DFT-HSE06 run on CdSbSe2I in C2/m finished: cell parameter a = 13.77 Å, cell parameter along the b axis = 4.117 Å, lattice parameter c = 10.48 Å, density = 5.803 g/cc, average nearest-neighbor distance ⟨d_NN⟩ = 2.732 Å, interaxial angle β in the conventional cell = 91.44 degrees
HSE06+D3 run on HgGaCl4 in P-1, at 2 GPa finished: cell parameter a = 6.246 Å, cell parameter along the b axis = 6.260 Å, lattice parameter c = 9.062 Å, density = 4.531 g/cc, average nearest-neighbor distance ⟨d_NN⟩ = 2.230 Å, smallest first-neighbour distance of gallium = 2.149 Å
DFT-r2SCAN run on SrNiCuSi in R3m finished: cell parameter a = 4.059 Å, lattice parameter c = 15.92 Å, density = 5.220 g/cc, average nearest-neighbor distance ⟨d_NN⟩ = 2.525 Å
DFT-HSE06 run on Tl2ZnF4 in I4/mmm finished: cell parameter a = 4.151 Å, lattice parameter c = 14.19 Å, density = 7.473 g/cc, average nearest-neighbor distance ⟨d_NN⟩ = 2.293 Å, smallest first-neighbour distance of thallium = 2.936 Å, longest center-to-vertex distance in the Tl coordination polyhedron = 2.998 Å; vs expt.: a = 4.105, c = 14.1 Å (K2NiF4 type)